crystal, space group, system, functional, remark, result, observed
the reaction CH2C(O)CHC(CH)O* + O* → CH2C(O)CHC(C)O* + OH* on Ru(10-11), -, -, r2SCAN+rVV10//rev-vdW-DF2, the same calculation in rev-vdW-DF2 missed its lab check, activation barrier from reactants adsorbed at infinite separation 1.66 eV, -
gas-phase dissociative ionization e⁻ + OsCp → Os + Cp⁺ + 2 e⁻, -, -, ωB97M-V//ωB97X-D3(BJ), "not checked against measurements; unsure, as CCSD(T) disagrees; a structure keeps a stray imaginary mode", thermochemical reaction threshold ΔE(0 K) 11.37 eV, -
"Si–O bond scission in Si(OH)2F-OSiH3, a molecular model of SiO2, via acidic hydrolysis with H3O⁺ in water", -, "2 further explicit waters, etchant at 1 mol/L, associative path", DLPNO-CCSD(T)/CBS//B3LYP-D4 plus ωB97M-V/SMD solvation, "this method missed its lab check; in ωB97M-V/SMD it lies below a neighboring minimum, so is no barrier from that side; the vibrations don't confirm a saddle; probably too high, as the hydronium must stay beside the bond", Gibbs free energy of the second transition state (H transfer) relative to the separated reactants at 25 °C 80.6 kJ mol⁻¹, -
F at an interstitial site in amorphous In-Ga-Zn oxide (In:Ga:Zn = 1:4:1 at. ratio), -, "at a site where it rests at charge -1 as a fluoride ion, with F bonded to Ga at 2.07 Å, Ga at 2.24 Å, In at 2.35 Å, Fermi level at the conduction band minimum, against ½F2", r2SCAN, a learned potential made the glass; not checked against measurements; one site in one model, formation energy at charge -1 -3.18 eV, -
bare Mo(110), -, "reaction Mo(NtBu)2(NMe2)2 → Mo(NtBu)2(NMe2)* + NMe2* (Mo(NtBu)2(NMe2)2 = bis(tert-butylimido)bis(dimethylamido)molybdenum), 1.54 nm² cell", r2SCAN+rVV10, -, dTS(Mo–N) of the bond cleaved in the reaction 2.47 Å; TS imaginary frequency (lower bound) 45 cm^-1, -
C, Fd-3m, "Mg substitutional, charge +1, spin 3/2, about Td symmetry, nucleus: Mg with 12 C at 1.87 to 2.56 Å, part of the defect, 1.87 Å from the atom with the most spin", r2SCAN on HSE06 geometries, -, ²⁵Mg quadrupolar coupling constant CQ 0.00 MHz; spin-up minus spin-down electron count in the atom's Voronoi cell 0.183 electrons, -
amorphous indium gallium zinc oxide with an atomic ratio of In:Ga:Zn = 2:1:3, -, "O atom (bonded to 2 In and 1 Zn; to 3 In and 1 Zn without the defect; 3.82 Å from the defect) at interstitial H (charge +1; as a hydroxyl; nearest metals Zn at 2.5 Å, In at 2.7 Å, In at 2.7 Å, In at 2.7 Å and Zn at 2.9 Å)", LAK on r2SCAN geometries, such values missed their lab check; a learned potential made the glass; includes a lasting rearrangement of the glass, ¹⁷O QCC (C_Q) -4.73 MHz, -
monolayer SnTe (SnS type), -, "at +2% strain along the armchair axis with the other axis held, relaxed from a polar start", r2SCAN, not checked against measurements, lattice parameter (armchair) 4.783 Å; zigzag lattice constant 4.505 Å; distance between the top and bottom atomic planes 2.96 Å; cation off-centering along the armchair direction 0.351 Å; in-plane electric polarisation (P_2D) 301 pC/m; effective charge from the dipole moment per metal atom divided by its polar displacement 5.8 e, -
amorphous In-Ga-Zn oxide (In:Ga:Zn = 1:1:2), -, "Zn atom (neighbours O at 1.93, 1.98, 2.00 and 2.02 Å; nearest metal In at 2.99 Å; 2.81 Å from the defect) at interstitial H (charge +1; as a hydroxyl; nearest metals Zn at 2.6 Å, In at 2.6 Å, In at 2.8 Å, Zn at 2.8 Å and Ga at 3.0 Å)", HSE06 on r2SCAN geometries, such values missed their lab check; a learned potential made the glass, QCC C_Q for Zn-67 27.6 MHz; asymmetry parameter η of the electric field gradient tensor 0.33, -
HfO2, Pca21, "interstitial H next to interstitial O, charge +1, at a 3-fold site of O, C1 symmetry, local vibrational mode: the 3rd highest of 4, a bend or wag of H across its bond to O", r2SCAN, the structure may be metastable in r2SCAN, kinetic energy distribution (KED) fraction for the H atom in the defect 0.90; fraction of the mode's kinetic energy on one O atom 0.97 Å from the defect H atom 0.06, -
antipolar Pbca-ZrO2 with 6.25% of the host cations replaced by germanium, -, "clamped to the polar phase's (001) plane at +2% biaxial strain, in its own lowest orientation, one quasi-random Zr30Ge2O64 cell", PBEsol, not checked against measurements, "minimum pseudocubic lattice parameter 4.919 Å; pseudocubic lattice parameter bpc, with apc ≤ bpc ≤ cpc 5.133 Å; maximum pseudocubic lattice parameter 5.385 Å", -
bimolecular gas-phase exchange GeCl4 + SiH(CH3)3 → GeHCl3 + SiCl(CH3)3, -, -, CCSD(T)//ωB97X-D3(BJ), not checked against measurements, ΔrH(298 K) -54.4 kJ mol⁻¹, -
TaN, P-6m2, "B interstitial migration, at rest B takes a site of N and pushes that atom out, at the highest saddle for diffusion in three dimensions, B next to 1 N and 2 Ta", r2SCAN, -, lower vibrational energy ħω of B perpendicular to the migration path (host atoms fixed) 89 meV; energy ħω of the higher of the two B modes transverse to the diffusion path (frozen lattice) 150 meV, -
amorphous Si3N4 with 4.3 NH2 and 4.3 NH per nm², -, "etch step (*N)2SiF2 + HF(g) → (*N)SiF3 + *NH (HF breaking the Si-N back bond; once the site has reacted with 1 HF; the site also has a dative bond to *NH), at the Si that starts bonded to F at 1.64, F at 1.68, N at 1.86, N at 1.96 and N at 1.97 Å, whose 1.86 Å bond breaks, 1.16 nm² cell", HSE06-D3(BJ)//r2SCAN+rVV10, "not checked against measurements; its edge-sharing tetrahedra may be unusually reactive; one patch of a glass that a learned potential made; one site of one small amorphous model; the surface is metastable, as it has a lower form", product energy relative to the separated reactants -0.94 eV, -
diamond cubic Si, -, Re substitutional, HSE06, "spin-orbit coupling matters here, and is left out; less sure for a partly filled d or f shell; a charge may not be stable", (+/0) level relative to the valence band maximum 0.05 eV; (+/0) level's depth below the conduction band minimum 1.09 eV, "Si (Fd-3m): defect level below the conduction band = 0.35 eV (single crystal, for Re, donor, DLTS)"
Si-O bond-breaking step in wet etching of a silylated oxide or low-k film by aqueous H2F3⁻ (cluster model Si(CH3)3-OSi(OH)3), -, "3 further explicit waters, etchant at 1 mol/L, direct path with no adduct", ωB97M-V/SMD//B3LYP-D4, this method missed its lab check; the change with temperature is unreliable, "overall free-energy barrier ΔG‡ (80 °C, largest climb from the reactants or any earlier minimum) 86.8 kJ mol⁻¹; lg(k/s⁻¹) per bond from Eyring theory at 80 °C and c(etchant) = 1 mol/L 0.0", -